r2SCAN run on amorphous In-Ga oxide (In:Ga = 3:1), In atom (bonded to 6 O at 2.09 to 2.23 Å), defect-free, quenched sample 5 (remark: such values missed their lab check, which had only other elements; a learned potential made the glass) finished: ¹¹⁵In nuclear quadrupole coupling constant (C_Q) = 157 MHz, electric field gradient asymmetry parameter = 0.73
r2SCAN run on non-crystalline In-Zn oxide of metal composition In:Zn = 5:1, In atom (bonded to 6 O; 3.67 Å from the defect) at an O vacancy (charge 0; the missing O was bonded to 1 In and 2 Zn; nearest metals Zn at 1.6 Å, Zn at 1.6 Å, In at 1.8 Å, In at 3.1 Å and In at 3.6 Å) (remark: such values missed their lab check, which had only other elements; a learned potential made the glass) finished: ¹¹⁵In nuclear quadrupole coupling constant (C_Q) = -316 MHz, electric field gradient asymmetry parameter = 0.37
r2SCAN run on amorphous 2:1:3 indium-gallium-zinc oxide, In atom (bonded to 5 O; 2.99 Å from the defect) at an O vacancy (charge 0; the missing O was bonded to 2 In and 1 Zn; nearest metals In at 1.7 Å, In at 2.2 Å, Zn at 2.4 Å, In at 3.0 Å and In at 3.1 Å) (remark: such values missed their lab check, which had only other elements; a learned potential made the glass) finished: ¹¹⁵In nuclear quadrupole coupling constant (C_Q) = 286 MHz, electric field gradient asymmetry parameter = 0.33
r2SCAN run on amorphous In-Ga oxide (In:Ga = 1:1), In atom (bonded to 5 O; 2.46 Å from the defect) at interstitial H (charge -1; as H on metal; nearest metals In at 1.8 Å, In at 2.2 Å, In at 2.5 Å, Ga at 3.0 Å and Ga at 3.2 Å) (remark: such values missed their lab check, which had only other elements; a learned potential made the glass; usually not the lowest form at this charge) finished: ¹¹⁵In nuclear quadrupole coupling constant (C_Q) = -251 MHz, electric field gradient asymmetry parameter = 0.36
r2SCAN run on non-crystalline In-Zn oxide of metal composition In:Zn = 2:1, In atom (bonded to 5 O; 2.62 Å from the defect) at two interstitial H from a split H2 (charge 0; as one H on metal and a hydroxyl; the metals nearest to either H are Zn at 1.8 Å, In at 2.0 Å, Zn at 2.5 Å, In at 2.6 Å and In at 2.6 Å) (remark: such values missed their lab check, which had only other elements; a learned potential made the glass) finished: ¹¹⁵In nuclear quadrupole coupling constant (C_Q) = 183 MHz, electric field gradient asymmetry parameter = 0.52
LAK on r2SCAN geometries run on amorphous form of In2O3, In atom (neighbours O at 2.13, 2.16, 2.16, 2.21 and 2.22 Å; H at 1.89 Å; nearest metal In at 3.01 Å; 1.89 Å from the defect) at two interstitial H from a split H2 (charge 0; as one H on metal and a hydroxyl; the metals nearest to either H are In at 1.9 Å, In at 2.1 Å, In at 2.6 Å, In at 2.6 Å and In at 3.1 Å) (remark: such values missed their lab check, which had only other elements; a learned potential made the glass; includes a lasting rearrangement of the glass) finished: ¹¹⁵In nuclear quadrupole coupling constant (C_Q) = -139 MHz, electric field gradient asymmetry parameter = 0.33
r2SCAN run on non-crystalline In-Zn oxide of metal composition In:Zn = 1:3, In atom (bonded to 5 O; 3.37 Å from the defect) at an O vacancy holding two H (charge 0; as two H on metals; the missing O was bonded to 4 Zn; nearest metals Zn at 1.7 Å, Zn at 2.0 Å, Zn at 2.5 Å, Zn at 3.1 Å and Zn at 3.4 Å) (remark: such values missed their lab check, which had only other elements; a learned potential made the glass; includes a lasting rearrangement of the glass) finished: ¹¹⁵In nuclear quadrupole coupling constant (C_Q) = -239 MHz, electric field gradient asymmetry parameter = 0.26
HSE06 on r2SCAN geometries run on amorphous 3:2:1 indium-gallium-zinc oxide, In atom (bonded to 6 O; 2.92 Å from the defect) at interstitial H (charge -1; as H on metal; nearest metals Ga at 1.7 Å, Zn at 1.7 Å, Ga at 2.4 Å, In at 2.9 Å and In at 2.9 Å) (remark: such values missed their lab check, which had only other elements; a learned potential made the glass; usually not the lowest form at this charge) finished: ¹¹⁵In nuclear quadrupole coupling constant (C_Q) = 200 MHz
r2SCAN run on amorphous 3:1:1 indium-gallium-zinc oxide, In atom (bonded to 6 O at 2.03 to 2.45 Å), sample 8, generated by quenching, no defect introduced (remark: such values missed their lab check, which had only other elements; a learned potential made the glass) finished: ¹¹⁵In nuclear quadrupole coupling constant (C_Q) = 187 MHz, electric field gradient asymmetry parameter = 0.84
r2SCAN run on non-crystalline In-Ga oxide of metal composition In:Ga = 1:2, In atom (bonded to 6 O; to 5 O without the defect; 2.80 Å from the defect) at interstitial H (charge -1; as a hydroxyl; nearest metals Ga at 2.4 Å, Ga at 2.5 Å, Ga at 2.6 Å, Ga at 2.6 Å and In at 2.8 Å) (remark: such values missed their lab check, which had only other elements; a learned potential made the glass; metals trap two of the electrons, and in HSE06 such forms are almost never as stable as charge +1; includes a lasting rearrangement of the glass; the sign means little, as η is near 1) finished: ¹¹⁵In nuclear quadrupole coupling constant (C_Q) = -234 MHz, electric field gradient asymmetry parameter = 0.98
LAK on r2SCAN geometries run on amorphous 4:1:1 indium-gallium-zinc oxide, In atom (bonded to 6 O; 3.36 Å from the defect) at interstitial H (charge -1; as H on metal; nearest metals In at 1.8 Å, In at 2.1 Å, Zn at 3.0 Å, In at 3.1 Å and In at 3.4 Å) (remark: such values missed their lab check, which had only other elements; a learned potential made the glass; usually not the lowest form at this charge; the sign means little, as η is near 1) finished: ¹¹⁵In nuclear quadrupole coupling constant (C_Q) = 217 MHz
r2SCAN run on amorphous 1:4:1 indium-gallium-zinc oxide, In atom (bonded to 5 O at 2.10 to 2.12 Å), sample 6, generated by quenching, no defect introduced (remark: such values missed their lab check, which had only other elements; a learned potential made the glass) finished: ¹¹⁵In nuclear quadrupole coupling constant (C_Q) = 142 MHz, electric field gradient asymmetry parameter = 0.75
HSE06 on r2SCAN geometries run on amorphous 2:3:1 indium-gallium-zinc oxide, In atom (bonded to 6 O at 2.12 to 2.31 Å), sample 4, generated by quenching, no defect introduced (remark: such values missed their lab check, which had only other elements; a learned potential made the glass; the sign means little, as η is near 1) finished: ¹¹⁵In nuclear quadrupole coupling constant (C_Q) = -140 MHz
r2SCAN run on amorphous 10:1:1 indium-gallium-zinc oxide, In atom (bonded to 6 O; 3.28 Å from the defect) at an O vacancy holding one H (charge +1; as H on metal; the missing O was bonded to 1 In, 1 Ga and 1 Zn; nearest metals Ga at 1.8 Å, Zn at 2.0 Å, In at 2.2 Å, In at 3.3 Å and In at 3.7 Å) (remark: such values missed their lab check, which had only other elements; a learned potential made the glass; the structure isn't a minimum in HSE06) finished: ¹¹⁵In nuclear quadrupole coupling constant (C_Q) = 195 MHz, electric field gradient asymmetry parameter = 0.48
HSE06 on r2SCAN geometries run on amorphous In-Ga-Zn oxide (In:Ga:Zn = 5:1:3), In atom (bonded to 6 O; 2.97 Å from the defect) at interstitial H (charge +1; as a hydroxyl; nearest metals Zn at 2.4 Å, Ga at 2.4 Å, In at 2.4 Å, In at 2.5 Å and Zn at 2.6 Å) (remark: such values missed their lab check, which had only other elements; a learned potential made the glass) finished: ¹¹⁵In nuclear quadrupole coupling constant (C_Q) = -164 MHz
r2SCAN run on amorphous In-Ga-Zn oxide (In:Ga:Zn = 2:1:2), In atom (bonded to 6 O; to 5 O without the defect; 2.81 Å from the defect) at an O vacancy holding two H (charge +2; as one H on metal and a hydroxyl; the missing O was bonded to 2 In and 1 Zn; nearest metals In at 1.8 Å, Zn at 2.5 Å, Zn at 2.7 Å, In at 2.8 Å and Zn at 3.2 Å) (remark: such values missed their lab check, which had only other elements; a learned potential made the glass; the structure isn't a minimum in HSE06; includes a lasting rearrangement of the glass) finished: ¹¹⁵In nuclear quadrupole coupling constant (C_Q) = 320 MHz, electric field gradient asymmetry parameter = 0.44
r2SCAN run on non-crystalline In-Ga oxide of metal composition In:Ga = 2:1, In atom (bonded to 6 O; 3.95 Å from the defect) at an O vacancy with one H 2.6 Å away (charge -1; as H on metal; the missing O was bonded to 2 In and 1 Ga; the metals nearest to the vacant site are In at 1.4 Å, In at 1.9 Å, Ga at 2.2 Å, In at 3.4 Å and In at 3.4 Å) (remark: such values missed their lab check, which had only other elements; a learned potential made the glass; metals trap two of the electrons, and in HSE06 such forms are almost never as stable as charge +1; the sign means little, as η is near 1) finished: ¹¹⁵In nuclear quadrupole coupling constant (C_Q) = 184 MHz, electric field gradient asymmetry parameter = 0.92